GW (G0W0 from PBE) predicts that Ga4NP3 (space group P-4m2) has a calculated smallest direct gap of 1.039 eV. DFT-r2SCAN predicts that GeSiO4 (space group Ima2) (remark: doubtful: it includes the strain energy of another functional's geometry) has a formation energy from the elements of -2.33 eV per atom.